Computed values

crystal, system, theory, remark, orders of magnitude by which uptake on Ru(0001) is faster than on SiO₂ at 150 °C
"pair of bare Ru(0001) and, as its reference, amorphous SiO₂ with 4.1 OH/nm²", "initial uptake of (2,4-dimethylpentadienyl)(ethylcyclopentadienyl)ruthenium after the inhibitor acetic acid (100 Pa; a layer with a one-molecule gap in each cell wherever it stays), partial pressure of the precursor: 10 Pa", transition-state theory on optB88-vdW//r²SCAN+rVV10 (no better than guessing on published processes), "r2SCAN+rVV10 missed its lab check on sticking probabilities; first steps on ideal surfaces, not a film's selectivity; one patch of a glass that a learned potential made; the slab has a lower form; this approach missed its lab check on selectivity; uptake on Ru(0001) is rough; uptake on SiO2 may be too low", -7.4